Simulation summary

| crystal | symmetry | system | theory | remark | result |
|---|---|---|---|---|---|
| In-Ga-Zn oxide (amorphous, 1:3:6 metal atomic ratio) | - | Zn atom (bonded to 4 O; to 5 O without the defect; 2.87 Å from the defect) at interstitial H (charge -1; as H on metal; nearest metals Zn at 1.7 Å, Zn at 1.7 Å, Zn at 2.9 Å, Ga at 3.0 Å and Zn at 3.3 Å) | r²SCAN | such values missed their lab check; a learned potential made the glass; usually not the lowest form at this charge; includes a lasting rearrangement of the glass; the sign means little, as η is near 1 | ⁶⁷Zn C_Q -21.9 MHz; EFG tensor asymmetry 0.98 |
| gas-phase reaction Nb(NEtMe)5 + H2O → Nb(NEtMe)4(OH) + HNEtMe | - | - | transition-state theory on ωB97M-V//PBE0-D3(BJ) | not checked against measurements; the reactants first form a complex; the barrier from the reactants' complex may be much higher | lg(k′/s⁻¹) at 200 °C and 100 Pa coreactant partial pressure, pseudo-first-order 1.7; lg(k′/s⁻¹) at 300 °C and 100 Pa coreactant partial pressure, pseudo-first-order 1.7; lg(k′/s⁻¹) at 400 °C and 100 Pa coreactant partial pressure, pseudo-first-order 1.8 |
| interstitial H in amorphous In-Ga-Zn oxide (In:Ga:Zn = 1:3:2) | - | mean over sites | HSE06 + transition-state theory with r²SCAN prefactors | a learned potential made the glass; not checked against measurements | log10(k/s⁻¹) for the lowest-barrier proton transfer between O atoms at 100 °C, q = +1 4.7; log10(k/s⁻¹) for the lowest-barrier proton transfer between O atoms at 250 °C, q = +1 7.0; log10(k/s⁻¹) for the lowest-barrier proton transfer between O atoms at 400 °C, q = +1 8.3 |
| the reaction I2* → 2 I* on Si-terminated tetragonal WSi2(112) | - | - | optB88-vdW//rev-vdW-DF2 | the same calculation in rev-vdW-DF2 missed its lab check; the saddle is mainly another motion than the bond's breaking | transition-state energy relative to the adsorbed reactant 0.02 eV; energy of the activated complex relative to the reactant in the gas phase -1.25 eV |
| third transition state in the aqueous cleavage of the Si-O bond of Si(OH)2F-OSiH3 (a cluster model of SiO2) by HF with HCl | - | 3 further explicit waters, etchant at 1 mol/L, its parts already together, associative path; at this point: Si-O breaks | B3LYP-D4/C-PCM | - | length of the Si–O bond to the leaving group 2.221 Å; imaginary frequency magnitude 151 cm-1 |
| zincblende Al₀.₇₅Sc₀.₂₅N with 4.17% La cation substitution | - | stress-free, one quasi-random Al34Sc12La2N48 cell | PBEsol | not checked against measurements | ΔE relative to wurtzite 104.9 meV per formula unit |
| In-Ga-Zn oxide (amorphous, 3:1:2 metal atomic ratio) | - | 24 Zn atoms, defect-free, quenched sample 7 | r²SCAN | not checked against measurements; a learned potential made the glass | one-sigma scatter of initial-state 1s BE shifts among Zn atoms 0.23 eV; min. Zn 1s ΔE_B (initial state, vs. mean) -0.37 eV; ΔBE_max(Zn 1s) (initial-state approximation, referenced to the site average) 0.43 eV |
| HfO₂, tetragonal, S.G. P42/nmc, 3.12% of cation sites occupied by Sn | - | stress-free, one quasi-random Hf31SnO64 cell | r²SCAN | not checked against measurements; the atoms moved further after the cell was relaxed, which leaves some stress | calculated VBM–CBM gap (counting any defect levels) 4.91 eV |
| dried amorphous SiO2, with strained, exposed Si and 1.4 free OH per nm² | - | N atom (bonded to 3 H, and to Si of the surface) of intact adsorbed NH3, coverage 0.69 per nm² | r²SCAN ΔSCF on r²SCAN+rVV10 geometries | its lab check passed, but had no case like this; one small patch, and a learned potential made the glass; the surface is metastable, as it has a lower form | BE(N 1s) relative to E_vac of the surface prior to adsorption (single-line experimental calibration) 408.41 eV |
| Al | Fm-3m | jump of one solute Mg atom into a neighboring Al vacancy, 2.83 Å jump with fractional vector 0, 0.5, 0.5 | LAK + a wind-force scattering model | the same calculation in r2SCAN missed its lab check; the calculated sign isn't robust | electron-wind coefficient K = Z*_wind ρ for current along the jump (negative for a push along the electron flow) 3 micro-ohm cm |
| amorphous indium-gallium oxide (1:1 In:Ga) | - | In atom (bonded to 5 O; 3.10 Å from the defect) at an O vacancy holding one H (charge -1; as H on metal; the missing O was bonded to 1 In and 2 Ga; nearest metals Ga at 1.9 Å, Ga at 2.1 Å, In at 2.2 Å, In at 3.5 Å and Ga at 3.7 Å) | r²SCAN | such values missed their lab check, which had only other elements; a learned potential made the glass; metals trap two of the electrons, and in HSE06 such forms are almost never as stable as charge +1 | ¹¹⁵In NMR quadrupolar coupling parameter C_Q 317 MHz; EFG tensor asymmetry 0.86 |
| amorphous Ga-Zn oxide (Ga:Zn = 5:1) | - | O atom (neighbours Ga at 1.83 Å (which has 4 O), Ga at 1.89 Å (3 O), Ga at 1.94 Å (5 O); 2.97 Å from the defect) at an O vacancy (charge +1; the missing O was bonded to 3 Ga; nearest metals Ga at 1.8 Å, Ga at 1.9 Å, Ga at 2.5 Å, Zn at 3.1 Å and Ga at 3.4 Å) | HSE06 on r²SCAN geometries | not checked against measurements; a learned potential made the glass; this form is never the stable one in HSE06 | oxygen-17 isotropic hyperfine coupling (HFC) -68.2 MHz; principal ¹⁷O hyperfine coupling constant of smallest magnitude -58.0 MHz; ¹⁷O hyperfine tensor eigenvalue of second-largest magnitude -58.8 MHz; principal ¹⁷O HFCC (largest in magnitude) -87.9 MHz |
| amorphous MoO3 with 4.1 OH per nm² (a model of molybdenum's native oxide) | - | reaction O-H* + Mo(cht)(CO)3 → O-Mo(CO)3(cht·H)* (Mo(cht)(CO)3 = tricarbonyl(cycloheptatriene)molybdenum), 1.46 nm² cell | rev-vdW-DF2//r²SCAN+rVV10 | r2SCAN+rVV10 missed its lab check on barriers; its electronic state is in doubt; one patch of a glass that a learned potential made | apparent activation energy relative to the separated reactants 1.06 eV |
| polar o-HfO₂ (100) (bulk Pmn2_1, free-standing slab, 3 cation layers) | - | indexed on a 3.4 × 5.1 × 3.8 Å cell, bare | r²SCAN on r²SCAN+rVV10 geometries | not checked against measurements; it may have no barrier to the lower form; only metastable | specific surface energy (mean of both faces) 2.13 J/m^2; ΔE_tot w.r.t. the bulk P21/c phase 1848.5 meV per cation; absolute vacuum-level difference between the two surfaces 0.00 eV |
| the gas-phase dissociative ionization e⁻ + GaH3(NH3) → GaH3 + NH3⁺ + 2 e⁻ | - | - | CCSD(T)//ωB97X-D3(BJ) | not checked against measurements | E_th (thermochemical, 0 K) 10.97 eV |
| benzene adsorbed on bare Ir(111) | - | coverage 0.98 per nm², intact | r²SCAN+rVV10 | - | adsorbate net charge from Bader analysis -0.13 e; Δφ upon adsorption -1.22 eV |
| beta-Si₃N₄ | - | vacancy–vacancy defect pair (V_N–V_Si), on the N site with 3 Si neighbours at a mean 1.73 Å, net spin 1 μB at charge -2 and 0 μB at charge -3 | r²SCAN | one charge is never the lowest (negative U); such barriers missed their lab check, and real ones can be far lower | classical barrier for electron capture at charge state -2 (configuration-coordinate diagram) 1.72 eV; Marcus-theory energy barrier to hole capture, initial charge -3 0.72 eV |
| WC | P-6m2 | Cu on C's site | r²SCAN | not checked against measurements | Cu impurity formation energy, referenced to bulk Cu and diamond 6.56 eV |
| reaction [Sr(NH₃)(H₂O)₈]²⁺ ⇌ [Sr(NH₃)(OH)(H₂O)₅]⁺ + 2 H₂O + H⁺ in aqueous solution | - | - | r²SCAN-D4/SMD//B3LYP-D4 with 12 explicit outer waters | the same calculation in ωB97M-V/SMD missed its lab check; the method's mean absolute error on like measurements is 2.6 log units | acid dissociation constant (pKa) at 25 °C 10.3 |
| amorphous InGaZnO4 (cooled at 3 K/ps) | - | Zn atom (bonded to 4 O; 3.92 Å from the defect) at an O vacancy holding one H (charge -1; as H on metal; the missing O was bonded to 2 In and 1 Ga; nearest metals Ga at 1.7 Å, In at 1.8 Å, In at 2.2 Å, Ga at 3.3 Å and Zn at 3.5 Å) | HSE06 on r²SCAN geometries | such values missed their lab check; a learned potential made the glass; it may ionize in a larger cell; metals trap two of the electrons, and in HSE06 such forms are almost never as stable as charge +1 | ⁶⁷Zn C_Q -24.8 MHz |
| amorphous gallium-zinc oxide (1:5 Ga:Zn) | - | Zn atom (bonded to 4 O; 3.30 Å from the defect) at an O vacancy holding one H (charge -1; as H on metal; the missing O was bonded to 2 Ga and 1 Zn; nearest metals Ga at 1.7 Å, Zn at 1.8 Å, Ga at 2.5 Å, Zn at 3.1 Å and Zn at 3.3 Å) | HSE06 on r²SCAN geometries | such values missed their lab check; a learned potential made the glass; metals trap two of the electrons, and in HSE06 such forms are almost never as stable as charge +1 | ⁶⁷Zn C_Q -10.1 MHz |
| gaseous YCl2(OMe) | - | name: dichloro(methoxo)yttrium | ωB97M-V//ωB97X-D3(BJ) | - | energy change of the cation on relaxation from the neutral geometry -0.73 eV; energy change of the anion on relaxation from the neutral geometry -0.14 eV |
| (001)-oriented GaAs with a clean c(4×4)α surface | - | reaction PH3(g) → PH2* + H* (dissociative adsorption; PH2 goes to the Ga atom and H to the As atom) at the two atoms of one dimer (bare Ga and bare As), the dimer is the middle one of its block, 1.28 nm² cell | r²SCAN+rVV10 | - | R(P-Ga) in the transition-state geometry, new bond 2.37 Å; R(H-As) in the transition-state geometry, new bond 1.78 Å; TS bond length of the P–H bond that is cleaved 1.79 Å; lower bound on the size of the imaginary frequency along the reaction coordinate at the TS 850 cm-1 |
| wurtzite GaN | P63mc | interstitial Rh, net spin 1 μB at charge +2 and 2 μB at charge +1 | HISS + one-dimensional multiphonon theory with HSE06 coupling | from an extrapolated curve; such values missed their lab check badly, and real capture can be far faster | σ_p (direct multiphonon, 300 K, q = +1) 5.4e-20 cm² |
| Ge(110) surface with all other sites capped by H | - | band of the bend of GeH bonded to three Ge (2 modes per cell) at the reacting site before the step SiH4(g) → SiH3* + H* (at two bonded surface atoms (bare Ge and bare Ge)), 1.4 nm² cell | rev-vdW-DF2 | - | intensity-weighted band center in the harmonic approximation 546 cm-1 |
| single gas-phase pair of neutral Al and Co atoms | - | lowest electronic state found, the interaction energy over the bare nuclei's repulsion | scalar-relativistic r²SCAN | not checked against measurements | screening function χ at an internuclear separation of 0.15 Å 0.350; screening function χ at an internuclear separation of 0.2 Å 0.267; screening function χ at an internuclear separation of 0.25 Å 0.213; screening function χ at an internuclear separation of 0.3 Å 0.168; screening function χ at an internuclear separation of 0.35 Å 0.132; screening function χ at an internuclear separation of 0.4 Å 0.105 |
| the gas-phase reaction SiH2(thf) → SiH2 + THF | - | thf: tetrahydrofuran | PBE0-D3(BJ) | - | length of the Si-O bond to the dissociating ligand before dissociation 1.956 Å; total Wiberg-Mayer bond order to the dissociating ligand 0.46; inverse compliance constant of the breaking bond 100 N/m; Σq_Bader over the atoms of the leaving ligand, reactant state -0.01 e; D_e to unrelaxed fragments 116 kJ/mol |
| Zr(NEtMe)4 adsorbed on fluorinated β-Ga2O3(010), with 2.9 terminal F and 8.7 bridging F per nm² | - | coverage 0.49 per nm², intact | ωB97M-V//r²SCAN+rVV10 | not checked against measurements; the surface is metastable, as it has a lower form; a bond of the surface opens | adsorption energy (negative if bound) -3.72 eV |
| InP | F4̄3m, #216 | in shear on (111) along [11-2], other stresses relaxed | r²SCAN | - | volume strain ε_V under 42% applied shear strain -6.3 %; volume strain ε_V under 45.5% applied shear strain -7.4 % |
| oxygen-deficient tetragonal ZrO₂ (P42/nmc), 3.12% of O sites vacant with no charge compensation | - | stress-free, Zr32O62 cell | HSE06 on r²SCAN+rVV10 geometries | not checked against measurements | ΔE_HOMO relative to the polar Pca2_1 phase, aligned at the anions 0.49 eV; conduction band minimum relative to that of the polar Pca21 phase (aligned at the anions) 0.17 eV |
| H at a subsurface interstitial site of the Co/Si-terminated CoSi(100) surface | - | the most weakly bound atom of an adsorbed layer of 10.3 H atoms/nm² (8 per cell), with the others left on the surface, most stable site up to 2.15 Å deep | rev-vdW-DF2 | metastable, as a structure with two adatoms bonded lies lower | maximum displacement d_max of any host atom in response to all H in the supercell 0.14 Å; elastic energy stored in the cell's host lattice by all its hydrogen atoms 0.42 eV |
| MoAl12 | Im-3 | r2SCAN structure | LAK + Boltzmann transport with a constant relaxation time | the same calculation in r2SCAN missed its lab check on Hall coefficients for a constant mean free path | ordinary Hall effect (OHE) coefficient at 295 K (weak field, negative for electrons) -4.83 ×10⁻¹⁰ m³/C |